{"compound": "CdTe", "system": "at 2 GPa", "method": "DFT (PBE)", "theoretical min. direct gap [eV]": 0.763, "lab value": "CdTe (sphalerite, F-43m) at ambient pressure: band gap = 1.5 eV (at Γ)"}
{"compound": "CsCl-type RuZr", "system": "at 2 GPa", "method": "DFT (r2SCAN)", "ρ(300 K) [μΩ-cm]": 6.0}